DFT results

When Ca3ZnPS2Cl (Immm) is calculated with DFT (r2SCAN), the formation energy is -1.71 eV atom⁻¹.

When Al5NAs4 (Cm, monoclinic) is calculated with PET-MAD-S 1.6 (machine-learned potential), the formation energy is -0.63 eV atom⁻¹.